First-principles data

Compound & Symmetry & Functional & CIELAB lightness & a* value & CIELAB b* (+ yellow, − blue) & CIE 1976 a,b chroma \\
\hline
Sb2Se & P-3m1 & r2SCAN+rVV10 & 82 & -1 & -2 & 2 \\
Sc4SbSe2 & Cmcm & r2SCAN meta-GGA & 70 & -2 & 14 & 14 \\